DFT results

Crystal, Symmetry, Method, Incompressibility [GPa]
Sn2SiGeO8, Immm, MACE-MPA-0 (machine-learned potential), 204